First-principles data

Task: estimate the DFT (PBEsol) result for VTiRb₄F₁₀ (C2/m).
Answer: theoretical density 3.584 g/cm^3, mean NN distance 2.145 Å, a-axis lattice constant 7.471 Å, lattice parameter b 11.63 Å, lattice constant c 7.469 Å and angle β between the conventional lattice vectors a and c 115.8 degrees

Task: estimate the hybrid DFT (HSE06) result for the (11-20) surface of HgSnBi2 (R-3m) (6.6 Å film) (remark: doubtful).
Answer: average DOS within approximately ±0.2 eV of the Fermi level 0.342 states/eV per atom

Q: What does hybrid DFT (HSE06) give for a (101̄0)-oriented AuPd₂Ba surface (R3̄m) (t_film = 4.0 Å)?
A: The work function Φ is 3.16 eV.

Q: What does DFT (PBEsol) give for a (100)-oriented PtCaBa surface (P4/nmm) (t_film = 11.8 Å)?
A: The surface formation energy is 0.48 J/m².